Calculated properties

[DFT (r2SCAN)] carlfriesite (CaTe3O8): ρ_calc = 5.65 g/cm³, decomposition energy (negative if stable) = -29 meV per atom, cohesive energy = 4.17 eV atom⁻¹ [experiment: density 5.699 g/cm³ (carlfriesite, calculated from cell, X-ray)]
[r²SCAN+rVV10] Bi2MgSr2 (Cmc21): ρ_calc = 5.82 g/cm³, decomposition energy (negative if stable) = -34 meV per atom, cohesive energy = 3.12 eV atom⁻¹